DFT results

orthorhombic Li3AuS2 in No. 72 by hybrid DFT (HSE06) -> calculated smallest valence-to-conduction band separation at the same k-point 2.81 eV, calculated Eg^SOC 2.61 eV, calculated minimum vertical band gap in the presence of SOC 2.61 eV